Crystal	Symmetry	Method	Result
Sc2Fe3Ru	R-3m	r²SCAN	optical dielectric constant (real part, 633 nm) -6.8; imaginary dielectric function ε_2(633 nm) 25
KLuW2O8	C2/c	HSE	calculated band gap E_g 5.07 eV